Crystal, Space group, Theory, Remark, Magnetization M [μ_B/atom]
ordered Hg₀.₂Zn₀.₈Te, R3m, r²SCAN+rVV10, -, 0.00
Cu₁₆Cd₇PtSi₈Te₈S₂₄, Cm, r²SCANh, -, 0.00
Ba₂SF₂, P3̄m1, DFT-r2SCAN, -, 0.00
IrPt, R3̄m, DFT-r2SCAN, -, 0.00
MgZnO2, Pmc21, r²SCAN+rVV10, -, 0.00
Zn2P2S6, C2/m, r²SCAN+rVV10, -, 0.00
LiRuAl2, P4/mmm, DFT-PBEsol, -, 0.00
ScMg2BTe, P4/mmm, r²SCAN+rVV10, -, 0.00
ThMnNi₄, Cmmm, DFT-r2SCAN, -, 0.77
orthorhombic CaHfO3, Pnma, r²SCAN+rVV10, -, 0.00
LuAsO4, I41/a, DFT-r2SCAN, -, 0.00
Er₆PtCl₁₀, P1̄, r²SCAN+rVV10, 4f moments left out, 0.00
MgV₂O₄, I4₁/amd, DFT-r2SCAN, -, 0.00
Ca₃TeSe₂, P6₃/mmc, r²SCAN+rVV10, -, 0.00
Ba2ZnSF4, Amm2, DFT-r2SCAN, -, 0.00
Cu3B2O6, P-1, r²SCAN+U+rVV10, -, 0.00
NaTa₄Bi, P4/nmm, DFT-r2SCAN, -, 0.00
Y₂CdGa₃Ge, P3̄m1, DFT-r2SCAN, -, 0.00
NbSe2, Pm, r²SCAN+rVV10, -, 0.00
Sr₁₁P₆O₂, C2, DFT-r2SCAN, -, 0.00
Rb₃PbLa₄Ta₅O₂₁, Pm, DFT-PBEsol, -, 0.00
CsNO₃, Pa3̄, DFT-PBEsol, -, 0.00
W2GaB2, Pmmn, DFT-r2SCAN, -, 0.00
HfW₃N₆, P6₃/mcm, DFT-r2SCAN, -, 0.00